the monoclinic AlCr$_2$As (100) surface (P2$_1$, no. 4) (9.3 Å slab) was studied in SevenNet-l3i5 (machine-learned potential), where its surface energy σ equals 1.4 J/m2. Within GGA-PBEsol, Hf2Mo2C3 (R3m) is found to have a cell length a of 3.124 angstrom and a lattice parameter c of 30.39 angstrom. Within PET-OMAD-S (machine-learned potential), triclinic MgH$_2$WO$_5$ (P-1, no. 2) is found to have a Voigt–Reuss–Hill shear modulus of 26.07 GPa, a modulus of elasticity (Hill average) of 67.20 GPa, a maximum zone-centre vibrational frequency of the computational cell of 3470 cm⁻¹, a Poisson's ratio (Voigt–Reuss–Hill average) of 0.289, an aggregate compressional wave velocity V$_P$ of 4.414 km/s and a S-wave velocity of the polycrystalline material of 2.404 km/s. the orthorhombic Hf$_2$MgO$_5$ (001) surface (Cmcm, no. 63) (15.5 Å slab) was studied in GGA-PBE, where its VBM depth below vacuum equals 5.4 eV. Sb substituting for Se (next to 1 Mo and 2 W) in TaWMo2Se8 (Pmm2) (1 in 16) was studied in rev-vdW-DF2 (remark: doubtful), where its electronic density of states near the Fermi level (within about 0.4 eV) equals 0.421 states/eV per atom. Within rev-vdW-DF2, a neutral Te-site vacancy (site 2 of 3) in trigonal ordered MoSe$_{0.5}$Te$_{1.5}$ (P-3m1, no. 164) (36-atom cell, μ$_i$ = μ$_i$(pure element)) is found to have an E$_{form}$ of 2.6 eV. triclinic HgMgSi$_2$S$_5$O (P1, no. 1) was studied in GGA-PBEsol, where its conduction-band effective mass equals 0.22 m_0. the L10 PtPd (101) surface (13.5 Å slab) was studied in GGA-PBEsol, where its electronic density of states near the Fermi level (within about 0.2 eV) equals 1.934 states/eV per atom.